{"compound": "YInTe2(0001)", "space_group": "R-3m, no. 166", "method": "r²SCAN+rVV10", "ionization potential [eV]": 3.88}
{"compound": "spinel sodium tungstate(100)", "method": "r2SCAN", "ionization potential [eV]": 6.70}
{"compound": "Ba2AgScO4(110)", "space_group": "P4/mmm, no. 123", "method": "r2SCAN", "ionization potential [eV]": 4.90}
{"compound": "CdBeO2(110)", "space_group": "I-42d, no. 122", "method": "r2SCAN", "ionization potential [eV]": 6.08}
{"compound": "Sr3ZnSb2O9", "space_group": "P-3m1", "system": "(01-12) surface", "method": "r2SCAN", "ionization potential [eV]": 5.96}
{"compound": "La2TiN3(103)", "space_group": "Immm, no. 71", "method": "r2SCAN", "ionization potential [eV]": 2.88}
{"compound": "NaGaTe2(110)", "space_group": "I4/mcm, no. 140", "method": "r²SCAN+rVV10", "ionization potential [eV]": 3.99}
{"compound": "AlGeP(11-20)", "space_group": "P3m1, no. 156", "method": "r2SCAN", "ionization potential [eV]": 5.20}
{"compound": "CuSbTe(100)", "space_group": "Pbcn, no. 60", "method": "r2SCAN", "ionization potential [eV]": 4.40}
{"compound": "TlScS2(0001)", "space_group": "P63/mmc, no. 194", "method": "r2SCAN", "ionization potential [eV]": 4.30}
{"compound": "ordered Mg0.5Cd0.5Te(112)", "space_group": "P-4m2, no. 115", "method": "r2SCAN", "ionization potential [eV]": 5.84}
{"compound": "Li5SbO5", "space_group": "C2/m", "system": "(010) surface", "method": "r2SCAN", "ionization potential [eV]": 5.66}
{"compound": "TiSn9O20(10-1)", "space_group": "C2/m, no. 12", "method": "r2SCAN", "ionization potential [eV]": 7.68}
{"compound": "Mg4TeSe3", "space_group": "R-3m", "system": "(01-18) surface", "method": "r²SCAN+rVV10", "ionization potential [eV]": 4.55}
{"compound": "In3CrO6(111)", "space_group": "Ia-3, no. 206", "method": "r2SCAN", "ionization potential [eV]": 5.16}
{"compound": "Mg2SnS4(100)", "space_group": "Pnma, no. 62", "method": "r2SCAN", "ionization potential [eV]": 6.86}
{"compound": "BaNb2O3(PO4)2(0001)", "space_group": "R-3m, no. 166", "method": "r2SCAN", "ionization potential [eV]": 5.35}
{"compound": "silver(II) hexafluoroantimonate(001)", "space_group": "P-1, no. 2", "method": "r²SCAN+rVV10", "ionization potential [eV]": 10.31}
{"compound": "Li2HgSnTe4", "space_group": "I-42m", "system": "(101) surface", "method": "r2SCAN", "ionization potential [eV]": 5.36}
{"compound": "Ge(SeO3)2", "space_group": "P21/c", "system": "(011) surface", "method": "r2SCAN", "ionization potential [eV]": 7.36}
{"compound": "KNaMg2Si4O10F2", "space_group": "C2/m", "system": "(001) surface", "method": "r2SCAN", "ionization potential [eV]": 6.11}
{"compound": "AsS2(10-1)", "space_group": "P21, no. 4", "method": "r²SCAN+rVV10", "ionization potential [eV]": 5.71}
{"compound": "GaAl(PO4)2", "space_group": "C2", "system": "(10-1) surface", "method": "r2SCAN", "ionization potential [eV]": 8.31}
{"compound": "LiSi2P3(110)", "space_group": "Cmc21, no. 36", "method": "r2SCAN", "ionization potential [eV]": 5.32}
{"compound": "8H-silicon carbide(11-20)", "measured": "SiC (cubic, F-43m): ionisation energy 7 eV (photoemission threshold)", "method": "r2SCAN", "ionization potential [eV]": 5.56}
{"compound": "calcium magnesium oxide(010)", "space_group": "Pmmn, no. 59", "method": "r2SCAN", "ionization potential [eV]": 4.58}
{"compound": "Ca2P2Se6(011)", "space_group": "P21/c, no. 14", "method": "r2SCAN", "ionization potential [eV]": 5.81}
{"compound": "tetragonal ruthenium sesquisilicide(112)", "space_group": "P-4c2, no. 116", "method": "r2SCAN", "ionization potential [eV]": 4.63}
{"compound": "Cu4TiS4(001)", "space_group": "I-42m, no. 121", "method": "r2SCAN", "ionization potential [eV]": 5.80}
{"compound": "LuMg2Cr3S8(01-12)", "space_group": "R-3m, no. 166", "method": "r2SCAN", "ionization potential [eV]": 5.93}
{"compound": "anticotunnite sodium sulfide(100)", "method": "r²SCAN+rVV10", "ionization potential [eV]": 3.44}
{"compound": "zircon (ZrSiO4)", "system": "(100) surface", "method": "r2SCAN", "ionization potential [eV]": 7.73}